{"compound": "stannite-type Cu₂MnGeTe₄", "method": "r2SCAN+rVV10", "first moment of the normalized phonon density of states [1/cm]": 130, "Debye temperature from the mean lattice vibrational frequency [K]": 250, "widest gap in the phonon density of states [1/cm]": 10, "zero-point energy [meV atom⁻¹]": 24.2, "specific isochoric heat capacity cv at T = 298 K [kJ/(kg K)]": 0.251}
{"compound": "copper(II) molybdate", "space_group": "P-1, No. 2", "method": "r²SCAN", "copper phonon band centre [1/cm]": 204, "molybdenum phonon band centre [1/cm]": 281, "oxygen phonon band centre [1/cm]": 454}
{"compound": "ScSbO₄", "space_group": "P2₁/c, No. 14", "method": "r²SCAN", "scandium phonon band centre [1/cm]": 271, "antimony phonon band centre [1/cm]": 241, "oxygen phonon band centre [1/cm]": 463}
{"compound": "YbCu₄Ag", "space_group": "F-43m, No. 216", "method": "r²SCAN", "ytterbium phonon band centre [1/cm]": 100, "copper phonon band centre [1/cm]": 157, "silver phonon band centre [1/cm]": 95}
{"compound": "AgMgGaTe₃", "space_group": "Cm, No. 8", "method": "r2SCAN+rVV10", "silver phonon band centre [1/cm]": 80, "magnesium phonon band centre [1/cm]": 231, "gallium phonon band centre [1/cm]": 156, "tellurium phonon band centre [1/cm]": 105}
{"compound": "MnNb3S6", "space_group": "P6322", "method": "r²SCAN", "manganese phonon band centre [1/cm]": 148, "niobium phonon band centre [1/cm]": 204, "sulfur phonon band centre [1/cm]": 294}
{"compound": "Pd7Se2", "space_group": "P21/c", "method": "r²SCAN", "palladium phonon band centre [1/cm]": 113, "selenium phonon band centre [1/cm]": 157}
{"compound": "zirconium molybdate", "space_group": "C2/c, No. 15", "method": "r²SCAN", "zirconium phonon band centre [1/cm]": 216, "molybdenum phonon band centre [1/cm]": 287, "oxygen phonon band centre [1/cm]": 456}
{"compound": "KEuSiS₄", "space_group": "P2₁, No. 4", "method": "r²SCAN", "first moment of the normalized phonon density of states [1/cm]": 210, "Debye temperature from the mean lattice vibrational frequency [K]": 403, "widest gap in the phonon density of states [1/cm]": 125, "zero-point energy [meV atom⁻¹]": 39.1, "specific isochoric heat capacity cv at T = 298 K [kJ/(kg K)]": 0.449}
{"compound": "cubic perovskite cesium calcium fluoride", "space_group": "Pm-3m, No. 221", "method": "r²SCAN", "cesium phonon band centre [1/cm]": 67, "calcium phonon band centre [1/cm]": 245, "fluorine phonon band centre [1/cm]": 215}
{"compound": "Sr₄MnF₁₀", "space_group": "I4/m, No. 87", "method": "r2SCAN+U", "strontium phonon band centre [1/cm]": 153, "manganese phonon band centre [1/cm]": 145, "fluorine phonon band centre [1/cm]": 250}
{"compound": "Ge2TeSe", "space_group": "Pm", "method": "r2SCAN+rVV10", "germanium phonon band centre [1/cm]": 117, "tellurium phonon band centre [1/cm]": 98, "selenium phonon band centre [1/cm]": 117}